According to rSCAN, TiSi2-type RuAl2 (remark: doubtful: it includes the strain energy of another functional's geometry) has a ΔH_f of -0.77 eV atom⁻¹.